First-principles data

HFeSe₂ (space group Pnnm) was studied in DFT (PBE), where its magnetic moment equals 0.20 μB per atom.
Within PBE+D3(BJ), Cd₂PI (space group R3m) (uniaxially strained by +3% along [11̄00], zero transverse strain) (remark: doubtful: so small a gap may close between the k-points) is found to have a calculated electronic band gap of 0.06 eV.
Ta₂ScLuO₈ (space group C2) (-3% (001) biaxial strain, out-of-plane dimension fixed) was studied in MACE-MPA-0 (machine-learned potential), where its strain energy E_s equals 25.56 meV atom⁻¹ and its average in-plane stress (tensile positive) equals -12.70 GPa.
A nanosheet of Al₂SeS was studied in DFT (PBEsol), where its mean 2D Young's modulus equals 76.30 N/m.
Within DFT-LDA, Al₇Te₁₀ (space group R32) (+1% equibiaxial strain in (101̄0)) (remark: doubtful: the k-points may have missed a band edge, or a crossing of bands) is found to have an average electron effective mass of 0.71 m₀.
Within DFT (PBEsol), zincite (ZnO) (shear strain of +3.6% between the [0001] and [112̄0] directions) is found to have a calculated electronic band gap of 0.68 eV. In the lab, unstrained ZnO (wurtzite, P63mc) shows a band gap of 3.2 eV.
AlGa₃Sb₄ (space group P4̄m2) was studied in r2SCAN meta-GGA, where its bulk elastic modulus equals 54 GPa.
A nanosheet of Sn₂ZrHfTe₈ (in-plane strain: +0.75%, biaxial) was studied in DFT (PBEsol), where its DOS near E_F (about ±0.2 eV) equals 0.373 states/eV per atom, its strain energy E_s equals 0.769 meV atom⁻¹ and its mean in-plane 2D stress (positive = tensile) equals 0.429 N/m.